Simulation summary

We ran hybrid DFT (HSE06) on RuPt4NiAl4 (Amm2) and found that its magnetization M is 0.07 Bohr magnetons per atom.
We ran DFT (r2SCAN) on orthorhombic Na$_{2}$MnS$_{2}$ (Ibam, #72) (remark: not the ground state) and found that its magnetization M is 1.00 Bohr magnetons per atom.